Calculated properties

Task: estimate the HSE06 result for a pair made of C on the N site and Mg on the Al site in AlN (aluminum nitride).
Answer: spin magnetic moment in the -1 charge state 1 Bohr magnetons and spin magnetic moment in the -2 charge state 0 Bohr magnetons

Q: What does HSE06 give for a pair made of Ba on the Hf site and Ca on the Hf site in m-hafnium dioxide (remark: the host may rearrange around Ba_Hf–Ca_Hf(0))?
A: The spin magnetic moment in the 0 charge state is 0 Bohr magnetons.

Task: estimate the HSE06 result for Ca on Al's site next to Zn on Al's site in alpha-Al2O3 (R-3c) (remark: the host may rearrange around Ca_Al–Zn_Al(+1)).
Answer: spin magnetic moment in the +1 charge state 1 Bohr magnetons

Q: What does HSE06 give for a pair made of Sr on the La site and Zr on the La site in hexagonal lanthanum(III) oxide (P3̄m1)?
A: The spin magnetic moment in the 0 charge state is 0 Bohr magnetons and the spin magnetic moment in the -2 charge state is 0 Bohr magnetons.

Task: estimate the HSE06 result for a pair made of Sc on the Si site and O at an interstitial site in 4H-silicon carbide (remark: another spin is within 0.1 eV).
Answer: spin magnetic moment in the +1 charge state 2 Bohr magnetons

Task: estimate the HSE06 result for a pair made of Ca on the Ga site and Sn on the Ga site in GaN (gallium(III) nitride).
Answer: spin magnetic moment in the +1 charge state 1 Bohr magnetons and spin magnetic moment in the 0 charge state 0 Bohr magnetons

Task: estimate the HSE06 result for Al on Hf's site next to Si on Hf's site in HfZrO4 (Pc) (an ordered alloy) (remark: the host may rearrange around Al_Hf–Si_Hf(+1)).
Answer: spin magnetic moment in the +1 charge state 2 Bohr magnetons

Task: estimate the HSE06 result for a pair made of C on the O site and Li at an interstitial site in α-quartz silicon dioxide (P3₂21) (remark: the host may rearrange around C_O–Li_i(+3); C_O–Li_i(+3) may not be converged).
Answer: spin magnetic moment in the +3 charge state 0 Bohr magnetons

Task: estimate the HSE06 result for a pair made of Ga on a lattice site and Ga on a lattice site in Si (silicon).
Answer: spin magnetic moment in the 0 charge state 0 Bohr magnetons, spin magnetic moment in the -1 charge state 1 Bohr magnetons and spin magnetic moment in the -2 charge state 0 Bohr magnetons

Q: What does HSE06 give for Y on the Sn site in alpha-stannous oxide?
A: The spin magnetic moment in the +1 charge state is 0 Bohr magnetons.

Task: estimate the HSE06 result for a pair made of N on the O site and Y on the Ge site in hexagonal germanium oxide (remark: N_O–Y_Ge(+3) can rearrange into a lower defect; N_O–Y_Ge(+3) may not be converged; N_O–Y_Ge can rearrange into a lower defect; a lower state of N_O–Y_Ge(+3) may be missing; another spin is within 0.1 eV).
Answer: spin magnetic moment in the +3 charge state 1 Bohr magnetons

Q: What does HSE06 give for a pair made of C on the O site and Ca on the Ga site in monoclinic gallia?
A: The spin magnetic moment in the 0 charge state is 1 Bohr magnetons and the spin magnetic moment in the -2 charge state is 1 Bohr magnetons.